First-principles data

| Formula | Space group | Case | Theory | Remark | Result |
|---|---|---|---|---|---|
| NH2/NH-terminated β-Si3N4(0001) (6.0 NH2 nm⁻², 6.0 NH nm⁻²) | - | band of the Si-N stretch of NH2 bonded to Si (mixed with the motion of the slab's own bonds; one mode per cell) at the reacting site before the step N-H* + SiHCl3 → N-SiHCl2* + HCl, A_cell = 1.5 nm² | r2SCAN+rVV10 | such values missed their lab check in r2SCAN+rVV10 | harmonic vibrational frequency 839 cm^-1; harmonic wavenumber with deuterium substituted for hydrogen 798 cm^-1 |
| wurtzite GaN | P63mc | S on N's site, charge +1, C3v symmetry, local vibrational mode: the highest of 2, in a phonon gap | HSE06 at r2SCAN's lattice | its lab check passed, but had no case like this | harmonic frequency 402 cm^-1 |